Calculated properties

pristine (101) facet of anatase TiO2, surface Ti atom (bonded to 5 O, and to Cl of the adsorbate; 0.7 Å below the adsorbate-free surface's top heavy atom) beside intact adsorbed MoO2Cl2, adsorbate coverage of 0.86 per nm² by HSE06 ΔSCF on r²SCAN+rVV10 geometries (remark: its lab check passed, but had no case like this; partly dissociated, with a bond stretched by over 18%; its calibration, in a metal, may not carry over; less sure for a transition metal in a compound) => BE(Ti 2p3/2) relative to E_vac of the surface prior to adsorption (single-line experimental calibration) 463.83 eV
Si0.5Ge0.5(100)-(2×1), with one H on each dimer atom, then modified (added HF: 1.6 per nm²), recoil ejection of SiF2 from the surface, kick along the outward normal to the group SiF2 as a whole, which has 1 Si-Si and 1 Si-Ge bonds to the surface and whose Si lies 1.45 Å below the highest atom, 1.22 nm² cell at 0 K, one trajectory after a recoil of 4.909 eV by r²SCAN molecular dynamics => net restoring force F acting on the recoiling SiF2 at 14.8 fs 2.79 eV/Å, net restoring force F acting on the recoiling SiF2 at 29.8 fs 3.29 eV/Å, net restoring force F acting on the recoiling SiF2 at 52.3 fs 2.96 eV/Å, net restoring force F acting on the recoiling SiF2 at 107.8 fs 0.51 eV/Å, net restoring force F acting on the recoiling SiF2 at 236.8 fs -0.06 eV/Å, net restoring force F acting on the recoiling SiF2 at 341.8 fs 0.04 eV/Å
the reaction WO2Br* → WOBr* + O* on W(110) by optB88-vdW//rev-vdW-DF2 (remark: the same calculation in rev-vdW-DF2 missed its lab check) => Ea from the adsorbed reactant 0.16 eV
amorphous Ga2O3, O vacancy (charge +1; the missing O was bonded to 3 Ga; nearest metals Ga at 1.8 Å, Ga at 1.8 Å, Ga at 1.9 Å, Ga at 3.4 Å and Ga at 3.5 Å) by LAK on r²SCAN geometries (remark: not checked against measurements; a learned potential made the glass; this form is never the stable one in HSE06) => standard deviation of the complete electron paramagnetic resonance line shape from hyperfine coupling to indium, gallium and hydrogen nuclei 103.9 mT, root-mean-square width of the entire electron spin resonance spectrum arising from indium, gallium and hydrogen hyperfine interactions (neglecting the nucleus that broadens it most) 2.4 mT, spin participation ratio (as a fraction of a cell of about 180 atoms) 0.030
the gas-phase dissociation Hf(OH)3 → Hf(OH)2 + OH by CCSD(T)//ωB97X-D3(BJ) (remark: not checked against measurements) => bond cleavage energy at 0 K 5.34 eV
a-SiO2 with a surface OH coverage of 4.1 per nm², reaction [C5H13O2Si]* + Mo(PhEt)2 → [C5H13O2Si]Mo(PhEt)* + PhEt (Mo(PhEt)2 = bis(ethylbenzene)molybdenum) at a full inhibitor layer of trimethoxy(propyl)silane (bound by Si(nPr)(OMe)3 + H* → SiC5H13O2* + CH4O; 2.8 per nm²), 1.45 nm² periodic slab model by HSE06-D3(BJ)//r²SCAN+rVV10 (remark: not checked against measurements; one patch of a glass that a learned potential made; the slab has a lower form) => ΔE_rxn (separated reactants → separated products) 1.92 eV
the gas-phase dissociation TaFCl4 → TaFCl3 + Cl by r²SCAN-D4//ωB97X-D3(BJ) (remark: not checked against measurements) => bond cleavage energy at 0 K 3.98 eV
gaseous ReO3, name: rhenium trioxide by binary-encounter-Bethe (BEB) theory on Hartree-Fock orbitals with an ωB97M-V threshold (remark: not checked against measurements; its ionization threshold is unsure; Hartree-Fock's electronic state may differ from DFT's) => electron-impact TICS at 100 eV 7.22 Å², electron-impact TICS at 200 eV 6.37 Å², electron-impact TICS at 500 eV 4.07 Å², electron-impact TICS at 1000 eV 2.56 Å²
amorphous indium gallium oxide with an atomic In:Ga ratio of 1:1, O atom (bonded to 3 In; to 4 In without the defect; 2.69 Å from the defect) at an O vacancy holding one H (charge -1; as H on metal; the missing O was bonded to 3 In; nearest metals In at 1.6 Å, In at 2.1 Å, Ga at 3.1 Å, In at 3.5 Å and In at 3.6 Å) by r2SCAN (remark: such values missed their lab check; a learned potential made the glass; it may ionize in a larger cell; metals trap two of the electrons, and in HSE06 such forms are almost never as stable as charge +1) => C_Q (e²qQ/h) of ¹⁷O 4.55 MHz, quadrupolar asymmetry 0.31
hexagonal La2O3, lanthanum-site scandium (Sc_La) by r²SCAN with HSE06 band edges (remark: less sure for a partly filled d or f shell; r2SCAN misplaces the host's 4f levels; the host's gap may be too narrow) => (0/-1) thermodynamic transition level above the valence band edge 4.82 eV, (0/-1) thermodynamic transition level below the conduction band edge 0.47 eV
cleavage of the Si–O bond by HF in water for the Si(OH)3-OSiH3 cluster model of SiO2, 2 additional explicit water molecules, 1 M etchant, associative mechanism by ωB97M-V/SMD//B3LYP-D4 (remark: this method missed its lab check) => gas-phase electronic energy component of the Gibbs free energy of activation at 25 °C -10.9 kJ mol⁻¹, implicit solvation term in ΔG‡ (25 °C) 7.2 kJ mol⁻¹, zero-point energy contribution to the Gibbs free energy of activation at 25 °C 10.9 kJ mol⁻¹, thermal enthalpy component of the free energy barrier at 25 °C -4.9 kJ mol⁻¹, −TΔS contribution to ΔG‡ at 25 °C 59.6 kJ mol⁻¹
Si(111), with one H on each top Si atom, etch step (*Si)GeI3 → *SiI + GeI2(g) (GeI2 leaving), 1.15 nm² cell by RPBE//r²SCAN+rVV10 (remark: r2SCAN+rVV10 missed its lab check on barriers) => activation barrier 0.82 eV
gaseous SnCl3(O2CH), name: trichloro(formato)tin by ωB97M-V//ωB97X-D3(BJ) => Cl 3p contribution to the orbital occupied by the extra electron at the optimized anion geometry 43 %, Sn 5s contribution to the orbital occupied by the extra electron at the optimized anion geometry 33 %, Sn 5p contribution to the orbital occupied by the extra electron at the optimized anion geometry 15 %, root-mean-square radius of the excess electron's orbital at the optimized anion geometry 2.3 Å
polar orthorhombic (Pca21) Hf0.5Zr0.5O2 with Al on 12.5% of the cation sites, Ce on 6.25% of the cation sites and compensating vacancies on 3.12% of the O sites, stress-free, one quasi-random Hf13Zr13Al4Ce2O62 cell, lowest unconstrained path found for polarization reversal in 32 formula units by PBEsol (remark: not checked against measurements) => energy barrier to polarisation reversal, ΔEb 54.9 meV per formula unit
tetragonal AsNb (I4_1md), freestanding 0.59 nm (001) film, asymmetric slab of 4 atomic layers, ordered O adlayer (8.3 atoms/nm²) on the Nb-terminated top surface by PBEsol + non-self-consistent spin-orbit coupling on rescaled r²SCAN geometries => electronic density of states D(EF) per atom of the conducting material 0.389 states/(eV atom)
aqueous-phase Si–H scission of Si(OH)F2-H by HF, 3 additional explicit water molecules, 1 M etchant, associative mechanism by DLPNO-CCSD(T)/CBS//B3LYP-D4 plus ωB97M-V/SMD solvation (remark: this method missed its lab check) => maximum Gibbs energy rise from the reactants or any minimum to a later transition state at 25 °C 69.3 kJ mol⁻¹, decadic logarithm of the Eyring–Polanyi rate per bond in s⁻¹ at 25 °C with etchant at 1 mol dm⁻³ 0.6